Simulation summary

## gallium nitride (GaN), nearest-neighbor Mn_Ga–Cd_Ga pair, charge -1, spin 2, about Cs symmetry, nucleus: Ga with 4 N at 1.92 to 1.96 Å, 3.2 Å from the atom with the most spin, mean of 2 alike
PBEsol on HSE06 geometries results
quadrupole coupling eQVzz/h of ⁶⁹Ga: -4.24 MHz
net spin on the atom (in its Voronoi cell): 0.016 electrons

## monoclinic gallium oxide, nearest-neighbor Ca_Ga–Al_Ga pair, charge +1, spin 1, on the Ga site with 6 O at a mean 2.00 Å and the Ga site with 6 O at a mean 2.00 Å, about C1 symmetry, nucleus: Ga with 4 O at 1.80 to 1.90 Å, 1.9 Å from the atom with the most spin
r2SCAN on HSE06 geometries results
quadrupole coupling eQVzz/h of ⁶⁹Ga: 31.1 MHz
net spin on the atom (in its Voronoi cell): -0.006 electrons